First-principles data

Task: estimate the harmonic transition-state theory on rev-vdW-DF2 result for the reaction AlH2(iPr-amd)* → AlH2* + iPr-amd* on Al/Ni-terminated NiAl(110) (iPr-amd: N,N'-diisopropylacetamidinate) (remark: this method missed its lab check on barriers; a much lower path may exist; further bonds break past the saddle).
Answer: log10 of the forward rate constant in s⁻¹ (200 °C) -17.3, log10 of the forward rate constant in s⁻¹ (300 °C) -12.1, log10 of the forward rate constant in s⁻¹ (400 °C) -8.4, log10 of the backward rate constant in s⁻¹ (300 °C, per site at unit coverages) -3.9 and log10 of the reaction probability per collision from the gas (300 °C) -10.8

Task: estimate the r²SCAN result for a-InGaZnO (In:Ga:Zn = 4:2:3) (defect-free) (remark: such values missed their lab check; a learned potential made the glass).
Answer: mean size of the quadrupole coupling C_Q of ⁶⁷Zn (highest of 6 quenched samples) 23.9 MHz, scatter (1σ) of the mean size of the quadrupole coupling C_Q of ⁶⁷Zn (over 6 quenched samples) 1.8 MHz, mean size of the quadrupole coupling C_Q of ⁷¹Ga (mean over 6 quenched samples) 15.4 MHz, mean size of the quadrupole coupling C_Q of ⁷¹Ga (lowest of 6 quenched samples) 13.9 MHz, mean size of the quadrupole coupling C_Q of ⁷¹Ga (highest of 6 quenched samples) 17.7 MHz and scatter (1σ) of the mean size of the quadrupole coupling C_Q of ⁷¹Ga (over 6 quenched samples) 1.3 MHz

Q: What does scalar-relativistic r2SCAN give for a neutral Rb atom interacting with a neutral Tl atom in vacuum (lowest electronic state found, spin-unrestricted)?
A: The expectation value of S² (0.8 Å apart) is 2.03, the expectation value of S² (0.9 Å apart) is 2.02, the expectation value of S² (1 Å apart) is 2.02, the expectation value of S² (1.1 Å apart) is 2.01, the expectation value of S² (1.2 Å apart) is 2.01 and the expectation value of S² (1.3 Å apart) is 2.01.

Q: What does transition-state theory on r2SCAN+rVV10 with PBEsol's prefactor give for an isolated Mo adatom on Ta(110) whose top layer contains Co at a fraction of 1/4 (remark: not checked against measurements; the adatom is metastable, as it's lower once it enters or rearranges the surface; the slab's magnetism may be an artefact; the added element's arrangement is assumed)?
A: The rate per path of hopping in the easiest direction (25 °C) is 6.5e-16 s⁻¹, the rate per path of hopping in the easiest direction (100 °C) is 2.5e-10 s⁻¹, the rate per path of hopping in the easiest direction (250 °C) is 0.00060 s⁻¹ and the rate per path of hopping in the easiest direction (400 °C) is 2.1 s⁻¹.

Q: What does HSE06 give for B on Si's site next to a vacancy of Si in diamond cubic Si [Fd-3m] (net spin 0 μB at charge +1 and 1 μB at charge 0) (remark: from an extrapolated curve; such barriers missed their lab check, and real ones can be far lower)?
A: The classical capture barrier from the configuration-coordinate curves (electron capture at charge +1) is 1.09 eV.

Q: What does RPBE give for CoSi$_2$ [Fm$\bar{3}$m] (fluorite-type structure, under a constant hydrostatic tension of 2 GPa, in tension along [111], other stresses relaxed, stress and strain counted from the hydrostatic state)?
A: The true tensile stress (at 9.4% tensile strain) is 9.46 GPa, the true tensile stress (at 10% tensile strain) is 9.80 GPa, the true tensile stress (at 12.5% tensile strain) is 13.7 GPa, the true tensile stress (at 15% tensile strain) is 17.6 GPa, the true tensile stress (at 17.5% tensile strain) is 21.0 GPa and the true tensile stress (at 20% tensile strain) is 23.7 GPa.

Q: What does ωB97M-V/SMD//B3LYP-D4 give for the aqueous cleavage of the Si-N bond of SiH2(NH2)-NHSiH3 (a cluster model of hydrogen-rich nitride or polysilazane) by H3PO4 (3 further explicit waters, etchant at 1 mol/L, associative path) (remark: this method missed its lab check)?
A: The Gibbs energy of the reactant complex relative to the separated reactants (25 °C) is -0.1 kJ/mol, the Gibbs energy of the first transition state relative to the separated reactants (Si-O forms, 25 °C) is 9.2 kJ/mol, the Gibbs energy of the first intermediate relative to the separated reactants (adduct, 25 °C) is -35.2 kJ/mol, the Gibbs energy of the second transition state relative to the separated reactants (2 H transfers, 25 °C) is 1.7 kJ/mol, the Gibbs energy of the second intermediate relative to the separated reactants (adduct, 25 °C) is -36.8 kJ/mol and the Gibbs energy of the product complex relative to the separated reactants (25 °C) is -62.4 kJ/mol.

Task: estimate the HSE06 result for an interstitial O2 molecule in amorphous In-Zn oxide (In:Zn = 1:1) (at a site beside a void where it rests at charge 0 as a triplet O2 molecule, with O bonded to In at 2.39 Å, and O bonded to In at 2.64 Å) (remark: a learned potential made the glass; not checked against measurements, and a related check on crystals missed; one site in one model).
Answer: effective correlation energy U 0.23 eV

Q: What does HSE06 on r2SCAN geometries give for an In atom (neighbours O at 2.15, 2.23, 2.25, 2.30 and 2.47 Å; H at 1.75 Å; nearest metal Zn at 2.96 Å; 1.75 Å from the defect) at interstitial H (charge -1; as H on metal; nearest metals In at 1.7 Å, Ga at 2.7 Å, Zn at 3.0 Å, Zn at 3.3 Å and Ga at 3.5 Å) in amorphous InGaZnO4 of low density (5.24 g/cm³) (remark: such values missed their lab check, which had only other elements; a learned potential made the glass; usually not the lowest form at this charge; the sign means little, as η is near 1)?
A: The quadrupole coupling C_Q of ¹¹⁵In is -332 MHz and the field-gradient asymmetry η is 0.93.

Q: What does DLPNO-CCSD(T)/CBS//B3LYP-D4 plus ωB97M-V/SMD solvation give for hydrolytic cleavage of the silicon–oxygen bond of the SiO$_2$ model compound Si(OH)$_3$-OSiH$_3$ by H2O in an aqueous medium (1 further explicit water, in pure water, an alternative to the lowest path found, associative path) (remark: this method missed its lab check)?
A: The Gibbs energy barrier at 25 °C (largest rise from the reactants or any minimum reached first) is 127.0 kJ/mol.

Task: estimate the r2SCAN ΔSCF result for Ga on Sn's site next to Nb on Sn's site in rutile SnO2 [P42/mnm] (charge 0, atom: Nb with 6 O at 1.92 to 2.08 Å, part of the defect) (remark: such values missed their lab check, which had only other elements).
Answer: core-level Nb 3d binding-energy shift (relative to Nb on Sn's site at charge +1) -0.56 eV, initial-state part of the Nb 3d shift (relative to Nb on Sn's site at charge +1) -0.60 eV and final-state (screening) part of the Nb 3d shift (relative to Nb on Sn's site at charge +1) 0.04 eV

Task: estimate the HSE06+D3(BJ) result for a Se vacancy with added H near the interface of amorphous HfO2 on monolayer WSe2 (1.6 Å into the monolayer WSe2 from interface 1) (remark: one site in one model).
Answer: net spin moment (charge state -3) 0.00 μB, length of the H atom's shortest bond, to W (charge state -3) 1.721 Å and intrinsic atomic orbital (IAO) charge of the H atom (charge state -3) -0.21 e